{"compound": "schafarzikite-type NiSb2O4", "method": "hybrid DFT (HSE06)", "free path beyond which half of the heat is carried at 300 K by the Boltzmann equation in HSE06 [nm]": 17.8, "share of the heat-carrying phonons' scattering that is by four-phonon collisions at 300 K by the Boltzmann equation in HSE06 [%]": 19.8}
{"compound": "monoclinic NiSiO3", "space_group": "C2/c", "method": "hybrid DFT (HSE06)", "free path beyond which half of the heat is carried at 300 K by the Boltzmann equation in HSE06 [nm]": 11.9, "share of the heat-carrying phonons' scattering that is by four-phonon collisions at 300 K by the Boltzmann equation in HSE06 [%]": 14.0}
{"compound": "orthorhombic Cu3InO6", "space_group": "Cmmm", "method": "hybrid DFT (HSE06)", "free path beyond which half of the heat is carried at 300 K by the Boltzmann equation in HSE06 [nm]": 105.3, "share of the heat-carrying phonons' scattering that is by four-phonon collisions at 300 K by the Boltzmann equation in HSE06 [%]": 12.3}